Simulation summary

When Pd6SnTe2 [P-62m] is calculated with DFT (r2SCAN) (remark: doubtful: it includes the strain energy of another functional's geometry), the enthalpy of formation is -0.31 eV atom⁻¹.
When WRu3SiGe [I4/mmm] is calculated with DFT (r2SCAN), the average volume per atom is 13.5 Å3/atom.
When a tellurium-for-selenium substitution (TeSe) in Pt3Bi2Se2 [I213] (1 in 8) is calculated with DFT (r2SCAN), the energy of substitution is 0.24 eV.
We ran DFT (r2SCAN) on the (11-20) surface of HgGe2S2 [R-3m] (7.1 Å film) and found that its average nearest-neighbor distance ⟨dNN⟩ is 2.454 angstrom, its geometric slab thickness excluding atomic radii is 5.336 angstrom and its shortest interatomic distance d_min is 2.252 angstrom.
When CaRh2GaSi [P4/nmm] is calculated with r2SCAN+SOC, the density of states N(E) averaged over approximately EF ± 0.2 eV is 0.332 states/eV per atom.
We ran PET-OMAD-S (machine-learned potential) on Sc2AlN [P63/mmc] and found that its G_VRH is 65.14 GPa, its Young's modulus (Voigt–Reuss–Hill average) is 160.4 GPa, its elastic stiffness c11 is 191.4 GPa, its elastic stiffness c12 is 66.26 GPa, its elastic stiffness c13 is 45.91 GPa and its elastic stiffness c33 is 197.2 GPa.
When a zinc-for-aluminum substitution (ZnAl) in ZrIrNiAl [F-43m] (1 in 8) is calculated with DFT (PBEsol), the density of states N(E) averaged over approximately EF ± 0.4 eV is 0.645 states/eV per atom.
We ran DFT (r2SCAN) on BaPtAl2 [Cmcm] and found that its density of states N(E) averaged over approximately EF ± 0.4 eV is 0.501 states/eV per atom.